DFT results

Within PBEsol + spin-orbit coupling, NiIrZn2 (P4/mmm) is found to have a ħω_ph at 50% of cumulative ρ(77 K) of 10 meV.
Ga2SeS2 (Cc) (calculated at 300 K) was studied in DFT (r2SCAN), where its κ_L,a equals 6.1 W m-1 K-1, its LTC along the b-axis equals 5.6 W m-1 K-1 and its lattice thermal conductivity along the c axis equals 8.9 W m-1 K-1.